PBEsol+DMFT predicts that Ba2CuO3 (space group No. 71) (under uniaxial strain of -2.4% in the [010] direction) has a highest long-lived on-site d-electron moment in the paramagnetic (PM) phase of 0.055 μ_B, a maximum equal-time d-shell moment of 0.693 μ_B and a quasiparticle mass enhancement factor m*/m_b of 1.221.